Ga5 Mn2 Ti4 (space group P2/m) by DFT (r2SCAN) => formation energy from the elements -0.33 eV per atom
As1 Ga1 O4 (space group I-4) by DFT (r2SCAN) => nearest-neighbour As–O distance 1.68 angstrom, nearest-neighbour Ga–O distance 1.83 angstrom
NaSn2SbCl8 (space group P2/m) by r2SCAN+rVV10 => V_zz at the Na nucleus 0.51 ×10²¹ V/m², EFG asymmetry parameter η at the Na site 0.72, magnitude of C_Q(Na) 1.28 MHz, frequency of the uppermost Na NQR line 0.694 MHz, V_zz at the Sn nucleus -4.08 ×10²¹ V/m², EFG asymmetry parameter η at the Sn site 0.33
Co2 Nb1 Sn2 Ta1 (space group Pm) by DFT (r2SCAN) => electron effective mass m_n* (density of states) 2.9 m₀, effective density of states at the conduction band edge at room temperature 1.2e+20 per cm³, E_CB2 − E_CB1 0.00 eV, effective mass of holes 1.4 m₀, m*_DOS,h 4.6 m₀, valence band effective density of states N_v at room temperature 2.5e+20 per cm³
ZnNbF6 (space group C2/m) by DFT (r2SCAN) => electron effective mass m_n* (density of states) 15 m₀, effective density of states at the conduction band edge at room temperature 1.5e+21 per cm³, energy difference from the first conduction band to the next with the same spin 0.00 eV, energy distance to the bottom of the conduction band of opposite spin 0.47 eV, effective mass of holes 19 m₀, m*_DOS,h 11 m₀
Ag1 Ga2 Zn6 (space group Immm) by DFT (r2SCAN) => real permittivity ε′ at 633 nm -13, optical dielectric constant (imaginary part, 633 nm) 41
Pd1 Pt1 (space group I41/amd) by DFT (r2SCAN) => mean Pd Bader volume 14.0 Å^3, mean Pt Bader volume 16.3 Å^3
ordered Ta0.5Nb0.5Rh (space group P4/mmm) by DFT (r2SCAN) => C11 391 GPa, C12 145 GPa, C13 184 GPa, C33 405 GPa, C44 111 GPa, C66 30.7 GPa
SnGeO3 (space group R-3), 119Sn Mössbauer spectrum by r2SCAN+rVV10 => chemical isomer shift of tin relative to SnO2 or CaSnO3 2.92 mm/s, quadrupole splitting ΔE_Q of Sn 2.00 mm/s, V_zz at the Sn nucleus -24.1 ×10²¹ V/m², EFG asymmetry parameter η at the Sn site 0.00
Fe1 O6 Ru1 Sn1 (space group P42nm) by r2SCAN+U => Fe 3d partial density of states at the Fermi level per eV per Fe atom 0.003, Sn 5s partial density of states at the Fermi level per eV per Sn atom 0.001, Sn 5p partial density of states at the Fermi level per eV per Sn atom 0.00, Ru 4d partial density of states at the Fermi level per eV per Ru atom 0.080, O 2p partial density of states at the Fermi level per eV per O atom 0.025
La1 Sc1 Sn1 (space group I4/mmm) by DFT (r2SCAN) => interband ε_2 at 0.5 eV 20, interband ε_2 at 0.75 eV 19, interband ε_2 at 1 eV 17, interband ε_2 at 1.25 eV 18, interband ε_2 at 1.5 eV 22, interband ε_2 at 2 eV 16
ScHf2Zn3 (space group P4/mmm) by DFT (r2SCAN) => mean imaginary part of the interband dielectric function from 800 to 2500 nm 22
Au1 Cu14 Zn1 (space group Amm2) by DFT (r2SCAN) => unscreened plasma frequency 6.87 eV, r.m.s. Fermi speed 8.79 ×10⁵ m/s, λ × ρ_0 9.72 ×10⁻¹⁶ Ω m², lowest Drude plasma frequency 6.41 eV, plasma frequency along the direction where it is highest 7.32 eV, resistivity × MFP along the best axis 8.79 ×10⁻¹⁶ Ω m²
Li2 P1 Rb1 Se4 (space group I-42m) by r2SCAN+rVV10 => energy separation between the two highest valence bands 0.03 eV
Mn4 Sc2 Si5 (space group Ibam) by DFT (r2SCAN) => net magnetic moment μ 0.00 Bohr magnetons per atom
Cu1 Mg14 O16 Zn1 (space group Pmmm) by r2SCAN+U => E_above_hull 18 meV/atom, density ρ 4.03 g/cc